With r2SCAN meta-GGA, we obtain for the 24 Zn atoms in amorphous InGaZnO4 (defect-free, melt-quenched sample 2) (remark: such values missed their lab check; a learned potential made the glass) a mean size of the quadrupole coupling C_Q of ⁶⁷Zn (over all) of 23.5 MHz and a mean size of the quadrupole coupling C_Q of ⁶⁷Zn (over the 21 bonded to 4 O) of 24.9 MHz.